Computed values

Compound & Space group & Functional & Remark & ΔE$_{f}$ [eV/atom] \\
\hline
tetragonal Y$_{2}$Sr$_{2}$O$_{5}$ & P4/mmm & vdW-DF2 & doubtful: it includes the strain energy of another functional's geometry & -3.46 \\
monoclinic AlKS$_{2}$ & C2 & PET-MAD-S 1.6 (machine-learned potential) & - & -1.51 \\
rhombohedral CoCaF$_{6}$ & R$\bar{3}$m & GGA-PBEsol & doubtful & -2.47 \\
hexagonal Sc$_{3}$Sb$_{2}$Te & P6$_{3}$/mmc & GGA-PBEsol & - & -1.09 \\
trigonal GaInHf$_{6}$N & P3m1 & WC & doubtful: it includes the strain energy of another functional's geometry & -0.58 \\
tetragonal AlTlCu$_{2}$Se$_{4}$ & I$\bar{4}$2m & N12 & - & -0.35 \\
rhombohedral PbPdCl$_{6}$ & R$\bar{3}$m & HSE06 hybrid DFT & doubtful: it includes the strain energy of another functional's geometry & -0.65 \\
tetragonal Ni$_{2}$PdTa$_{3}$ & P4/mmm & r2SCAN meta-GGA & - & -0.18 \\
ZrTa2S2Se4 & P3m1 & MACE-MPA-0 (machine-learned potential) & doubtful: it includes the strain energy of another functional's geometry & -1.00 \\
CrFe2Al & P4/mmm & GGA-PBEsol & - & -0.20 \\
orthorhombic SnCdTi$_{6}$ & Pmm2 & GGA-PBEsol & - & -0.17 \\
Au2TeS & Cmc2_1 & vdW-DF-cx & doubtful: it includes the strain energy of another functional's geometry & 0.08 \\